First-principles data

[r2SCAN+rVV10] C5H5Br5 (P21/c): me* (6° from [101]) = 1.7 m0, electron effective mass along b = 5.9 m0, me* (9° from [10−1]) = 8.1 m0
[r2SCAN meta-GGA] Co4RuAl5 (P4/mmm): free-carrier plasma frequency = 3.74 eV, rms Fermi velocity ⟨v_F²⟩^(1/2) = 5.17 ×10⁵ m/s, product of resistivity and mean free path = 19.5 ×10⁻¹⁶ Ω m², minimum plasma frequency = 3.28 eV, plasma frequency along the direction where it is highest = 3.95 eV, ρλ product along the best axis = 17.1 ×10⁻¹⁶ Ω m²
[r2SCAN+rVV10] BiAgCaCl6 (P-31c): average volume of silver atoms by Bader partitioning = 19.9 Å3, average volume of calcium atoms by Bader partitioning = 13.1 Å3, average volume of bismuth atoms by Bader partitioning = 20.3 Å3, average volume of chlorine atoms by Bader partitioning = 31.3 Å3
[r2SCAN meta-GGA] Ga5CuSc (P4/mmm): Ga 4p orbital occupancy per atom = 2.1, EF-referenced center of mass of the occupied Ga 4p partial DOS = -4.12 eV